First-principles data

crystal	case	theory	remark	result
low quartz (silica)	C-F pair (C_Si–F_O), charge 0, spin 1/2, about C1 symmetry, nucleus: O with 1 C at 1.34 Å and 1 Si at 1.60 Å, 1.34 Å from the atom with the most spin	DD-PBE0 on HSE06 geometries	-	isotropic ¹⁷O hyperfine constant A_iso -42.0 MHz; anisotropic ¹⁷O hyperfine coupling constant b (A∥ = a + 2b) -15.4 MHz; oxygen-17 quadrupole coupling constant (QCC) -10.4 MHz; Voronoi atomic spin population ρ 0.086 electrons
baddeleyite-type hafnia	Al-vacancy pair (Al_Hf–V_O), charge 0, spin 1/2, on the O site with 3 Hf at a mean 2.08 Å, about C1 symmetry, nucleus: O with 3 Hf at 2.06 to 2.10 Å, 2.1 Å from the atom with the most spin	r²SCAN on HSE06 geometries	in a test radical the isotropic part was over 25% off the all-electron value	isotropic ¹⁷O hyperfine constant A_iso -10.4 MHz; anisotropic ¹⁷O hyperfine coupling constant b (A∥ = a + 2b) -3.54 MHz